First-principles data

With transition-state theory with Eckart tunneling on r²SCAN-D4//ωB97X-D3(BJ), we obtain for the gas-phase ligand exchange Sc(MeCp)3 + Al(CH3)3 → Sc(MeCp)2(CH3) + Al(MeCp)(CH3)2 (remark: not checked against measurements; overstated, as the saddle lies below the reactants) a log10 of the high-pressure-limit rate constant (cm³ molecule⁻¹ s⁻¹) at 100 °C of -16.6, a log10 of the high-pressure-limit rate constant (cm³ molecule⁻¹ s⁻¹) at 200 °C of -16.4, a log10 of the high-pressure-limit rate constant (cm³ molecule⁻¹ s⁻¹) at 300 °C of -16.2 and a log10 of the high-pressure-limit rate constant (cm³ molecule⁻¹ s⁻¹) at 400 °C of -16.0.